Computed values

[ωB97M-V/C-PCM//B3LYP-D4] wet-etch step in which HF in water breaks the Si-N bond of the SiCN cluster model Si(CH₃)(OH)₂-NHSiH₃, 1 M etchant, 3 more waters treated explicitly, associative channel (remark: this method missed its lab check; the change with temperature is unreliable; ωB97M-V's Si-N barriers are far below those from measured etch rates): log10 of the pseudo-first-order Eyring rate constant per bond in s⁻¹ at 80 °C and 1 mol/L etchant = 2.9
[r2SCAN-D4/SMD//B3LYP-D4] silicon oxidation by aqueous H₂O₂ in the cluster approximation (Si-Si bond of SiH(SiH₃)(OH)-SiH₃), microsolvated by 3 additional waters, 1 mol/L etchant, concerted oxidation (remark: this method missed its lab check; the change with temperature is unreliable; a lower path may exist): log10 of the pseudo-first-order Eyring rate constant per bond in s⁻¹ at 80 °C and 1 mol/L etchant = 1.9
[ωB97M-V/C-PCM//B3LYP-D4] cleavage of the Si–F bond by water, assisted by NH₃, in the Si(SiH₃)₃–F cluster model of halogen-etched silicon in aqueous solution, 1 M etchant, 3 more waters treated explicitly, associative channel (remark: this method missed its lab check; the change with temperature is unreliable): log10 of the pseudo-first-order Eyring rate constant per bond in s⁻¹ at 80 °C and 1 mol/L etchant = 5.7
[r2SCAN-D4/SMD//B3LYP-D4] Si(SiH₃)₃–Br + HF reaction in water (Si–Br cleavage, cluster model of Si following a halogen etch), 1 further explicit water, etchant at 1 mol/L, associative path (remark: this method missed its lab check; the change with temperature is unreliable; rough, as its top isn't a saddle): log10 of the pseudo-first-order Eyring rate constant per bond in s⁻¹ at 80 °C and 1 mol/L etchant = -1.2
[LC-ωPBE-D3(BJ)/SMD//B3LYP-D4] aqueous cleavage of the Si-Si bond of Si(SiH3)(CH3)(OH)-SiH3 (a cluster model of silicon with carbon) by F⁻, 1 M etchant, 3 more waters treated explicitly, associative channel (remark: this method missed its lab check; the change with temperature is unreliable): log10 of the pseudo-first-order Eyring rate constant per bond in s⁻¹ at 80 °C and 1 mol/L etchant = -1.0
[ωB97M-V/C-PCM//B3LYP-D4] splitting of the Si–Br bond in Si(SiH₃)₃–Br (a cluster mimicking Si after halogen-based etching) by molecular water under aqueous conditions, 3 additional explicit water molecules, pure water, associative mechanism (remark: this method missed its lab check; the change with temperature is unreliable; rough, as its top isn't a saddle): common logarithm of the transition-state theory (TST) rate per bond per second in pure water at 80 °C = 7.7, common logarithm of the transition-state theory (TST) rate per bond per second in pure water at 160 °C = 7.5
[LC-ωPBE-D3(BJ)/SMD//B3LYP-D4] Si–Ge hydrolysis (cluster: SiH₃-GeH₃, model for: SiGe, reagent and solvent: water), direct reaction in pure water with 3 more waters included explicitly, no intermediate adduct (remark: this method missed its lab check; the change with temperature is unreliable; ωB97M-V's barriers for Ge and SiGe are far above those from measured etch rates): common logarithm of the transition-state theory (TST) rate per bond per second in pure water at 80 °C = -5.8, common logarithm of the transition-state theory (TST) rate per bond per second in pure water at 160 °C = -3.7
[ωB97M-V/C-PCM//B3LYP-D4] nucleophilic cleavage of the Si–Cl bond in SiH(SiH₃)₂–Cl (a cluster model for Si following a halogen etch) by the F⁻ anion in aqueous media, 1 M etchant, 3 more waters treated explicitly, associative channel (remark: this method missed its lab check; the change with temperature is unreliable; rough, as its top isn't a saddle): log10 of the pseudo-first-order Eyring rate constant per bond in s⁻¹ at 80 °C and 1 mol/L etchant = 5.9
[LC-ωPBE-D3(BJ)/SMD//B3LYP-D4] Ge-Ge bond cleavage in Ge(GeH₃)₂F-GeH₃ (a cluster model of germanium) by HF₂⁻ in aqueous solution, 1 M etchant, 3 more waters treated explicitly, associative channel (remark: this method missed its lab check; the change with temperature is unreliable; ωB97M-V's barriers for Ge and SiGe are far above those from measured etch rates): log10 of the pseudo-first-order Eyring rate constant per bond in s⁻¹ at 80 °C and 1 mol/L etchant = -10.2
[DLPNO-CCSD(T)/CBS//B3LYP-D4 plus ωB97M-V/SMD solvation] oxidation of the Si–Si bond in the silicon cluster model SiH(SiH₃)F-SiH₃ by HO₂⁻ in aqueous solution, stepwise oxidation mechanism, 3 additional explicit waters, etchant concentration 1 mol/L (remark: this method missed its lab check; the change with temperature is unreliable; rough, as its top isn't a saddle): log10 of the pseudo-first-order Eyring rate constant per bond in s⁻¹ at 80 °C and 1 mol/L etchant = 7.5
[ωB97M-V/C-PCM//B3LYP-D4] aqueous HF/acetic acid etch step that breaks the Si-O bond of the SiO₂ model cluster Si(OH)₂F-OSi(OH)₃, 3 additional explicit water molecules, 1 M preassociated etchant, associative pathway (remark: this method missed its lab check; the change with temperature is unreliable): log10 k (Eyring, per bond, k in s⁻¹, 80 °C, 1 M preassociated etchant) = 5.2
[ωB97M-V/C-PCM//B3LYP-D4] aqueous cleavage of the Si-O bond of Si(OH)2-O in the ring Si(OH)2O(Si(OH)2O)2 (a cluster model of strained SiO2) by OH⁻, 1 M etchant, 3 more waters treated explicitly, associative channel (remark: this method missed its lab check; the change with temperature is unreliable): log10 of the pseudo-first-order Eyring rate constant per bond in s⁻¹ at 80 °C and 1 mol/L etchant = 3.6